First-principles data

Fe₇SnAl₄ (P3̄m1)
functional: DFT (r2SCAN)
volume: 13.1 Å³ per atom

Ni₄AuSn (C2/m)
functional: DFT (PBEsol)
volume: 12.9 Å³ per atom